DFT (r2SCAN) predicts that the (0001) surface of ScRu2 (space group P63/mmc) (ending in half a plane of Ru over Sc) has an outward shift δz of outer Ru atoms with respect to mid-slab of -0.21 angstrom.
r2SCAN with HSE06 band edges gives an O self-interstitial in cotunnite HfO2 a number of unpaired electrons (q = +2) of 0.00, a number of unpaired electrons (q = +1) of 1, a number of unpaired electrons (q = 0) of 0.00 and a number of unpaired electrons (q = -2) of 0.00.
hybrid DFT (HSE06) gives the (101) surface plane of BaMnO(BO3) (space group Pnma) (top layer O (out of BaO3), then B, Ba, BaO2 (out of BaO3) and O, from the bulk band edges) an E_vac − E_CBM of 1.61 eV.
r2SCAN+rVV10 predicts that the Ba4Bi3 (110) surface (space group I-43d) (top layer a half layer of Ba, then Bi) has a specific surface energy of 0.56 J m-2.
r2SCAN with HSE06 band edges predicts that Si incorporated on the Ga sublattice in Ag2InGaS4 (space group I-4) has a (1+/0) defect level above the top of the valence band of 1.80 eV and a (1+/0) defect level below the bottom of the conduction band of 0.03 eV.
r2SCAN+rVV10 with HSE06 band edges gives a vacant S site in AgIn2AsS2 (space group I-4m2) (remark: further charges may be stable) a ZPL for capture of a valence-band hole (initial charge state +1) of 0.40 eV, a relaxation energy E_rel (hole capture, initial charge +1) of 0.63 eV, an average phonon energy for hole capture in charge state +1 of 10 meV, a lower-bound estimate of the Huang–Rhys parameter S for hole trapping in charge state +1 of 61.7 and a classical barrier ΔEb for non-radiative hole capture in the +1 charge state of 0.02 eV.
DFT (r2SCAN) predicts that a neutral vacant O site in Sr5Ga6O14 (space group P2_1/c) (site 4e at 0.23 0.58 0.65, O-rich) has a defect formation energy without geometry optimisation of 5.20 eV and a net magnetic moment change Δμ of 0.0 Bohr magnetons.
r2SCAN+rVV10 with HSE06 band edges gives Sb on S's site in chalcostibite CuSbS2 (space group Pnma) (site 4c at 0.12 0.25 0.32, in the growth that favours it most) (remark: further charges may be stable) an E_form (EF at midgap) of 1.10 eV.
RPA+ on r2SCAN's orbitals predicts that Mo migration by the interstitial mechanism in BAs (zinc-blende, charge 0) (remark: In r2SCAN the search met a form with two or more host atoms on other elements' sites, 2.7 eV under the path's top; this method missed its lab check) has an Em (3D) of 3.55 eV.
r2SCAN with HSE06 band edges predicts that Cl incorporated on the S sublattice in corundum-type In2S3 (in the growth that favours it most) (remark: further charges may be stable) has an E_form (EF at midgap) of -0.67 eV.
hybrid DFT (HSE06) gives a Nb self-interstitial in KNb3O8 (space group Cmcm) a (5+/4+) defect level above the top of the valence band of 3.14 eV, a (5+/4+) defect level below the bottom of the conduction band of 0.98 eV, a (4+/3+) defect level above the top of the valence band of 3.14 eV and a (4+/3+) defect level below the bottom of the conduction band of 0.98 eV.
r2SCAN with HSE06 band edges predicts that Eu incorporated on the Sr sublattice in SrAl2S4 (space group Fddd) (site 8a at 0.12 0.12 0.12) has a (1+/0) defect level above the top of the valence band of 1.15 eV and a (1+/0) defect level below the bottom of the conduction band of 3.66 eV.